DFT results

hydrogenated amorphous silicon carbon nitride (SiCN:H) with 21 at.% H (model composition Si46N32C26H28), one Xe atom, min.-energy site, 1 cell, d(center–nearest atom) = 2.35 Å in pristine glass, min. contact d(Xe···H) = 2.47 Å by r2SCAN on r2SCAN+rVV10 geometries (remark: not checked against measurements; the glass is a bond-switching model; bonds of the glass change; counted from a lower form of the glass) => solution energy (from the free gas, negative if bound) 0.23 eV
Au_i in amorphous Ta50Si20N30, largest interstitial voids as initial sites, relaxed, arithmetic mean over sites by r²SCAN (remark: not checked against measurements; a learned potential made the glass; the glass settled further at some sites) => solution energy (against bulk Au) 0.59 eV
hydrogenated amorphous silicon, with 10% H (modelled as H12Si108), one NH3 molecule, at one cell's lowest site, centred 2.64 Å from the nearest atom of the undisturbed glass, closest contact H to H 1.87 Å by r2SCAN on r2SCAN+rVV10 geometries (remark: not checked against measurements; a learned potential made the glass; bonds of the glass change; counted from a lower form of the glass) => solution energy (from the free gas, negative if bound) -1.03 eV
hydrogenated silicon nitride glass (SiN:H, H atomic fraction 20%) represented by Si44N62H26, one NO molecule, min.-energy site, 1 cell, d(center–nearest atom) = 2.2 Å in pristine glass, min. contact d(N···H) = 2.25 Å by r2SCAN on r2SCAN+rVV10 geometries (remark: not checked against measurements; the glass is a bond-switching model; the search can miss sites where the gas takes an electron or reacts) => solution energy (from the free gas, negative if bound) 0.13 eV
sp²-bonded a-BN, one Kr atom, min.-energy site, 1 cell, d(center–nearest atom) = 2.87 Å in pristine glass, min. contact d(Kr···N) = 3.05 Å by r2SCAN+rVV10 (remark: not checked against measurements; the glass is a bond-switching model) => solution energy (from the free gas, negative if bound) 0.03 eV, zero-point correction to the solution energy 0.02 eV
Ru_i in amorphous Ru46W28N26, largest interstitial voids as initial sites, relaxed, arithmetic mean over sites by RPBE on r2SCAN geometries (remark: not checked against measurements; a learned potential made the glass; the glass settled further at some sites) => solution energy (against bulk Ru) 0.95 eV
Al1 Ni1 (space group Pm-3m), Zn substituting for Al (ZnAl), rich limits from the elemental reference phases or the onset of spontaneous vacancy formation, neglecting secondary compound phases by r²SCAN (remark: not checked against measurements) => solution energy (Ni-rich, Zn from bulk Zn) -0.50 eV, solution energy (Al-rich, Zn from bulk Zn) 0.55 eV
Al2SiO5 (amorphous), one H2 molecule, min.-energy site, 1 cell, d(center–nearest atom) = 2.37 Å in pristine glass, min. contact d(H···O) = 2.27 Å by rev-vdW-DF2 on r2SCAN+rVV10 geometries (remark: not checked against measurements; a learned potential made the glass) => solution energy (from the free gas, negative if bound) -0.17 eV
N1 Nb1 (space group P-6m2), Mo interstitial (Mo_i) by RPBE on r2SCAN geometries (remark: not checked against measurements) => solution energy (against bulk Mo) 11.05 eV
Ni_i in amorphous CaMgSi2O6, charge q = +1, E_F − E_VBM = E_g/2, mean of the per-cell minimum-energy sites by HSE06 on r2SCAN geometries (remark: not checked against measurements; a learned potential made the glass) => solution energy (against a free Ni atom) -2.97 eV
P2O5-SiO2 glass with an atomic ratio Si:P of 8:1 (model composition Si32P4O74), one Xe atom, min.-energy site, 1 cell, d(center–nearest atom) = 2.72 Å in pristine glass, min. contact d(Xe···O) = 2.98 Å by PBE0-D3(BJ) on r2SCAN+rVV10 geometries (remark: not checked against measurements; the glass is a bond-switching model) => solution energy (from the free gas, negative if bound) 0.26 eV
extra Ru atom in organosilicate glass (SiCOH), CH2 bridge fraction 25%, charge q = +3, E_F − E_VBM = E_g/2, mean of the per-cell minimum-energy sites by PBEsol on r2SCAN geometries (remark: not checked against measurements; the glass is a bond-switching model; an electronic state is unsure; this method may prefer other sites) => solution energy (against bulk Ru) 11.98 eV, solution energy (against a free Ru atom) 4.22 eV
extra Bi atom in organosilicate glass (SiCOH), CH2 bridge fraction 25%, charge q = +2, E_F − E_VBM = E_g/2, mean of the per-cell minimum-energy sites by r2SCAN+rVV10 on r2SCAN geometries (remark: not checked against measurements; the glass is a bond-switching model) => solution energy (against bulk Bi) 5.10 eV, solution energy (against a free Bi atom) 2.56 eV
Al1 C1 Ti2 (space group P6_3/mmc), Cu substituting for C (CuC) by PBEsol on r2SCAN geometries (remark: not checked against measurements) => solution energy (against bulk Cu and diamond) 5.68 eV
Ta (space group Im-3m), interstitial Cl, most stable site, Cl next to 6 Ta, Cl taken from Cl2 gas by PBEsol on rescaled r2SCAN geometries (remark: not checked against measurements) => solution energy (without zero-point energy) 1.59 eV, solution energy (with zero-point energy from r2SCAN) 1.65 eV
N3 Nb4 (space group I4/mmm), W interstitial (W_i) by RPBE on r2SCAN geometries (remark: not checked against measurements) => solution energy (against bulk W) 7.63 eV